Calculated properties

GGA-PBEsol run on orthorhombic MgIrZn (space group Imma, orthorhombic), Au_Ir defect, doped with 25% gold finished: DOS near EF (about ±0.4 eV) = 0.431 states/eV per atom
HSEsol run on cubic Rb2NbCl6 (space group Fm-3m, cubic), S_Cl defect, on 1 of 24 sublattice sites (remark: doubtful: the cells may be in different spin or electronic states, so their differences needn't come from the stated change) finished: DOS near EF (about ±0.4 eV) = 0.388 states/eV per atom
GGA-PBEsol run on MgLa2Ni4Ge3 (space group P-4m2), neutral Ge interstitial, 30-atom cell (remark: doubtful: a label or description may not fit the structure that was computed) finished: DOS near EF (about ±0.4 eV) = 0.622 states/eV per atom
PBEsol+U run on tetragonal yttrium disilicide, Ta_Y defect, on 1 of 10 sublattice sites finished: DOS near EF (about ±0.4 eV) = 0.431 states/eV per atom
r²SCAN+SOC run on tetragonal Hf2Pd9Bi (space group P4/mmm, tetragonal), neutral Hf_Pd defect (site 2 of 4), supercell of 24 atoms finished: DOS near EF (about ±0.4 eV) = 0.581 states/eV per atom
GGA-PBEsol run on cubic Ti6PdIn (space group Pm-3, cubic), neutral V_Pd defect, supercell of 32 atoms finished: DOS near EF (about ±0.4 eV) = 1.310 states/eV per atom
r2SCAN meta-GGA run on trigonal Zr3Fe2Cu2P4 (space group P-3m1, trigonal) finished: DOS near EF (about ±0.4 eV) = 0.449 states/eV per atom
rev-vdW-DF2 run on Au2Cu3InSn6 (space group R-3), neutral Cu vacancy (next to 1 Au, 1 In and 6 Sn), 24-atom cell finished: DOS near EF (about ±0.4 eV) = 0.396 states/eV per atom
HSE06 hybrid DFT run on La3RhPt2In3 (space group P31m), Sn substituting for In, 1 in 9 finished: DOS near EF (about ±0.4 eV) = 0.563 states/eV per atom
r²SCAN+SOC run on Mg2YCu2Ge2 (space group R-3m), Sn substituting for Ge, 1 in 8 finished: DOS near EF (about ±0.4 eV) = 0.206 states/eV per atom
HSE06 hybrid DFT run on tetragonal Sc12GaAl3 (space group P4/mmm, tetragonal) finished: DOS near EF (about ±0.4 eV) = 1.079 states/eV per atom
GGA-PBEsol run on ReIr4 (space group I4/m) finished: DOS near EF (about ±0.4 eV) = 0.862 states/eV per atom, G_Hill = 242.7 GPa, Young's modulus (Voigt–Reuss–Hill average) = 602.6 GPa, c11 = 674.2 GPa, c12 = 225.8 GPa, c13 = 262.9 GPa
HSE06 hybrid DFT run on tetragonal Zr2AuZn (space group I4/mmm, tetragonal), Mg_Zn defect, on 1 of 8 sublattice sites finished: DOS near EF (about ±0.4 eV) = 0.828 states/eV per atom
GGA-PBEsol run on hexagonal CaPd3Ge2 (space group P63/mmc, hexagonal), neutral V_Pd defect (12-fold site), supercell of 36 atoms finished: DOS near EF (about ±0.4 eV) = 0.441 states/eV per atom
GGA-PBEsol run on orthorhombic Sr2Pd4CuGe3 (space group C222, orthorhombic), Fe_Pd defect (site 2 of 3), on 1 of 12 sublattice sites finished: DOS near EF (about ±0.4 eV) = 0.525 states/eV per atom, spin polarization near the Fermi level = 0.10 %, net spin magnetic moment per cell = 1.719 Bohr magnetons, maximum site-projected spin moment = 1.784 Bohr magnetons
SCAN+rVV10 run on hexagonal TaW3S2Se6 (space group P-6m2, hexagonal), P_Se defect (site 1 of 3), on 1 of 18 sublattice sites finished: DOS near EF (about ±0.4 eV) = 0.170 states/eV per atom
HSE06 hybrid DFT run on tetragonal Ba2Au3Sn4Ge (space group P-4m2, tetragonal) finished: DOS near EF (about ±0.4 eV) = 0.324 states/eV per atom
r2SCAN meta-GGA run on orthorhombic YLuInSc3Pd6 (space group Imm2, orthorhombic) finished: DOS near EF (about ±0.4 eV) = 0.550 states/eV per atom, G_Hill = 35.57 GPa, Young's modulus (Voigt–Reuss–Hill average) = 96.67 GPa, ΔE_mix vs. Immm YLu2Sc3Pd6 and Immm YIn2Sc3Pd6 = 9.191 meV per atom, polycrystalline Poisson's ratio ν (Hill average) = 0.359, polycrystalline P-wave velocity = 4.353 km/s
GGA-PBEsol run on rhombohedral SrPtAuIn (space group R3m, rhombohedral), Zn_In defect, on 1 of 8 sublattice sites (remark: doubtful: the average over energy may be far from the value at the Fermi level itself, and can even change the other way) finished: DOS near EF (about ±0.4 eV) = 0.395 states/eV per atom
DFT-LDA run on HfZrTi6N8 (space group Fmmm) finished: DOS near EF (about ±0.4 eV) = 0.408 states/eV per atom
r²SCAN-L run on tetragonal Sr5Ge3 (space group I4/mcm, tetragonal), La_Sr defect (4-fold site), doped with 5% lanthanum (remark: doubtful: the average over energy may be far from the value at the Fermi level itself, and can even change the other way) finished: DOS near EF (about ±0.4 eV) = 0.394 states/eV per atom
r²SCAN+SOC run on Cr3Si-type triniobium aluminide, Sb_Al defect, on 1 of 8 sublattice sites finished: DOS near EF (about ±0.4 eV) = 1.157 states/eV per atom
r2SCAN meta-GGA run on BaNi2Ge (space group P63/mmc), Sn substituting for Ge, 1 in 8 finished: DOS near EF (about ±0.4 eV) = 0.676 states/eV per atom
r²SCAN+rVV10 run on rhombohedral Ag6InGa8 (space group R-3, rhombohedral), neutral Ag_Ga defect (9-fold site), supercell of 30 atoms (remark: doubtful) finished: DOS near EF (about ±0.4 eV) = 0.275 states/eV per atom